First-principles data

1. TlNiCl3 (P63/mmc): r2SCAN+U net magnetization 0.00 μ_B/atom
2. VRh6Al (P4/mmm): DFT-r2SCAN net magnetization 0.00 μ_B/atom